HSE06 predicts that Pb₃CdSnS₅ (R3m, no. 160) has a calculated band gap of 0.8 eV.
N12-SX predicts that ZrSn2S6 (P-3m1) has a calculated band gap of 1.9 eV.
HISS gives In3As2Sb (Immm) (+3% biaxial strain in the (001) plane, other dimensions held) a calculated band gap of 0.0 eV.
r²SCAN predicts that ScCr2AlO6 (R3) (+0.8% uniaxial strain along [0001]) has a calculated band gap of 2.5 eV.